Computed values

formula	symmetry	functional	result
Rb2MgV3F12 (rubidium magnesium vanadium fluoride)	No. 12	r2SCAN+U	current spin polarisation P 100 %
C15H16N2O	No. 9	r2SCAN+rVV10	mean atoms-in-molecules (AIM) charge on C 0.19 e; mean atoms-in-molecules (AIM) charge on H 0.07 e; mean atoms-in-molecules (AIM) charge on O -1.28 e; mean atoms-in-molecules (AIM) charge on N -1.32 e
intermetallic BaCu5In2	No. 71	r²SCAN	hyperbolic bandwidth 0.00 eV; average interband ε₂ between 800 and 2500 nm 45
C10H10O4	No. 14	r2SCAN+rVV10	energy separation ΔE to the next valence band 0.05 eV
In2GaCl3 (indium gallium chloride)	No. 2	r2SCAN+rVV10	volume 26.9 A^3/atom
intermetallic SrLaAu	No. 63	r²SCAN	R at λ = 450 nm 52 %; R at λ = 550 nm 64 %; R at λ = 633 nm 65 %; R at λ = 650 nm 65 %
intermetallic Ni2AuGa2	No. 127	r²SCAN	product of resistivity and electron mean free path along the least favourable axis 17.0 ×10⁻¹⁶ Ω m²
CsErGeTe3	No. 11	r2SCAN+rVV10	formation energy from the elements -1.11 eV/atom
SrCuPuS3	Cmcm	r²SCAN	mh* (∥ c) 0.50 mₑ; effective mass of holes in the a direction 1.4 mₑ; mh* along b 7.8 mₑ
YNiHf2N4 (yttrium nickel hafnium nitride)	No. 63	r²SCAN	average atomic basin volume of yttrium from Bader analysis 12.8 Å³; average atomic basin volume of nickel from Bader analysis 9.8 Å³; average atomic basin volume of hafnium from Bader analysis 10.5 Å³; average atomic basin volume of nitrogen from Bader analysis 12.8 Å³
intermetallic Cu2AuAl	No. 59	r²SCAN	mean atoms-in-molecules (AIM) charge on Cu -0.14 e; mean atoms-in-molecules (AIM) charge on Au -1.46 e; mean atoms-in-molecules (AIM) charge on Al 1.75 e
SrPtGa2Si (strontium platinum gallium silicide)	No. 44	r²SCAN	occupation n_5d per Pt atom 9.1; DOS-weighted average of E − EF over occupied Pt 5d states -3.51 eV; occupation n_4s per Ga atom 1.1; DOS-weighted average of E − EF over occupied Ga 4s states -7.00 eV; occupation n_4p per Ga atom 2.4; DOS-weighted average of E − EF over occupied Ga 4p states -3.57 eV
intermetallic ScHf3Fe4	No. 166	r²SCAN	R at λ = 450 nm 50 %; R at λ = 550 nm 48 %; R at λ = 633 nm 56 %; R at λ = 650 nm 56 %
chromium disulfide	No. 227	r²SCAN	occupation n_3d per Cr atom 4.8; DOS-weighted average of E − EF over occupied Cr 3d states -2.24 eV; occupation n_3p per S atom 4.4; DOS-weighted average of E − EF over occupied S 3p states -2.74 eV
intermetallic CaIrSn2	No. 63	r²SCAN	unscreened Drude plasma frequency ħω_p 4.04 eV; minimum principal-axis bare plasma energy ħω_p,min 3.30 eV; lowest plasmon excitation energy 15.49 eV; opaque-surface solar absorptance α_sol 48 %; fraction of daylight transmitted by a 10-nm-thick film 29 %; hyperbolic bandwidth 0.00 eV
NiCoFeO4 (nickel cobalt iron oxide)	No. 74	r2SCAN+U	elastic constant C44 94.3 GPa; elastic constant C55 98.8 GPa; elastic constant C66 58.0 GPa